Calculated properties

Formula	Symmetry	System	Functional	Remark	Result
titanium cobalt phosphide (TiCoP)	Pnma	(010) slab, 3.5 Å thick	r2SCAN+rVV10	-	surface energy per unit area 2.88 J/m²
intermetallic AgCu2	C2/m	Au-for-Ag substitution (Au_Ag) (13-fold site), on 1 of 12 sublattice sites	r²SCAN	doubtful: it relaxed to a cell whose proportions differ from the given one's by over 8%	near-Fermi-level density of states (DOS, window half-width ≈ 0.4 eV) 0.276 states/eV per atom
Bi2Se2Te	R3m	2D sheet, thickness of 2 layers	r2SCAN+D3(BJ)	doubtful	electron affinity 4.42 eV
beryllium zinc sulfide (BeZnS2)	-	(11-20)-oriented slab, film thickness ~7 Å, {110}-oriented with respect to the parent cubic axes	HSE06	-	valence band maximum below the vacuum level 6.99 eV
dicalcium stannate	Imma	Ga-for-Sn substitution (Ga_Sn), on 1 of 4 sublattice sites	LDA	doubtful: the moment doesn't fit the electron count, so bands are partly filled on this k-mesh	total spin moment m_s of the cell 0.564 μB; maximum local spin moment 0.076 μB
scandium selenide (ScSe2)	C2/m	(001) slab, 20.9 Å thick	r2SCAN+rVV10	-	theoretical direct gap E_g,dir 1.283 eV
calcium zirconium nitride (CaZrN2)	Imma	-	MACE-MPA-0 (machine-learned potential)	-	ΔE_f -1.43 eV atom⁻¹
Cu2CdSiS4	Pmn21	Ti substituting for Cd, 1 in 4	MACE-MPA-0 (machine-learned potential)	-	substitutional energy -0.70 eV
magnesium manganese zinc selenide (MgMn2Zn3Se6)	P-62m	-	LDA	-	total magnetic moment per atom 0.83 μ_B/atom
La2Au3Al4Ge	P-4m2	neutral Al vacancy (site 2 of 3), 30-atom cell	r²SCAN	-	mean radial displacement of the defect's first coordination shell (positive outward) -0.027 Å; greatest distance moved by any host atom 0.107 Å
intermetallic Rh2PtIn	I4/mmm	-	MS-B86bl	-	near-Fermi-level density of states (DOS, window half-width ≈ 0.2 eV) 1.268 states/eV per atom; mean Fermi velocity ⟨v_F⟩ 2.204 10⁵ m/s
intermetallic CuIn5	I4/mcm	Au-for-Cu substitution (Au_Cu), on 1 of 4 sublattice sites	r²SCAN	-	substitutional energy -0.63 eV
ordered Mg0.25Zn0.75Te (11-20) surface	P3m1	4.3 Å thick	HSE06	-	valence band maximum below the vacuum level 6.27 eV
intermetallic FeZn2 (110) surface	I4/mmm	5.5 Å thick	r²SCAN	doubtful	spin polarization ratio near the Fermi energy -46.49 %
intermetallic Y3NiIn5 (10-10) surface	P-62m	12.8 Å thick	r²SCAN	-	surface energy per unit area 1.00 J/m²
PbGe2Br6	C2/m	-	r²SCAN	doubtful	directionally averaged hole effective mass (harmonic mean) 1.088 m₀
hafnium nickel phosphide (Hf2Ni12P7)	P-6	Zr-for-Hf substitution (Zr_Hf) (18-fold site), on 1 of 4 sublattice sites	r²SCAN	-	substitutional energy -0.45 eV
intermetallic Pd5Au2Cu	I4/mmm	-	r2SCAN+SOC	-	ΔE_f -0.09 eV atom⁻¹
BeP2	P41212	(001) surface, 17.0 Å film	PBEsol	-	surface energy per unit area 0.87 J/m²
intermetallic Pd8Zn3	C2/m	-	r²SCAN	-	ΔE_f -0.36 eV atom⁻¹
intermetallic PtNi4CuAl4 (010) surface	Amm2	5.7 Å thick	HSE06	-	vacuum work function 4.68 eV
calcium silver fluoride (Ca3Ag2F8)	P2/m	(100) slab, 13.3 Å thick	vdW-DF3-opt1	doubtful: it includes the strain energy of another functional's geometry	surface energy per unit area 0.36 J/m²
intermetallic LaGa3	P63/mmc	Si-for-Ga substitution (Si_Ga), on 1 of 18 sublattice sites	rMS-RPBEl	-	near-Fermi-level density of states (DOS, window half-width ≈ 0.4 eV) 0.290 states/eV per atom
scandium gallium aluminum nitride (Sc2GaAl2N5)	R3m	Ge-for-Al substitution (Ge_Al) (site 2 of 2), on 1 of 8 sublattice sites	optB86b-vdW	doubtful: it includes the strain energy of another functional's geometry	substitutional energy 3.94 eV
yttrium palladium phosphide (Y2Pd6P3)	P31m	S-for-P substitution (S_P), on 1 of 9 sublattice sites	r²SCAN	-	substitutional energy 0.50 eV
titanium ruthenium cobalt silicide (Ti2RuCoSi2)	Pmn21	(100) slab, 3.8 Å thick	HSE06	doubtful: it includes the strain energy of another functional's geometry	surface energy per unit area 2.47 J/m²
strontium iridium arsenide (SrIr2As2)	I4/mmm	Sn-for-As substitution (Sn_As), on 1 of 10 sublattice sites	r2SCAN+D3(BJ)-ATM	-	substitutional energy 0.57 eV
lithium strontium ruthenium oxide (LiSr3Ru2O9)	P-3	-	r²SCAN	-	a 5.517 Å; c-axis lattice parameter 6.777 Å
intermetallic Ga8Al3 (100) surface	C2/m	4.3 Å thick	r2SCAN+SOC	doubtful	vacuum work function 4.54 eV
InSeF	C2/m	sheet, 1 layer	HSEsol	-	theoretical energy gap 2.82 eV
intermetallic Sr2PdNi3Sn4	P-4m2	neutral antisite Ni on the Sn sublattice (Ni_Sn) (site 3 of 3), 30-atom host supercell	r²SCAN	-	mean radial displacement of the defect's first coordination shell (positive outward) -0.272 Å; greatest distance moved by any host atom 0.386 Å
iron cobalt germanide (Fe2Co3Ge)	P-3m1	-	HSE06	doubtful: it includes the strain energy of another functional's geometry	ΔE_f -0.40 eV atom⁻¹